Calculated properties

At the r2SCAN level, a (100)-oriented surface of Al2Ca3O12Si3 garnet (remark: may be polar) shows a surface energy of 1.8 J/m2.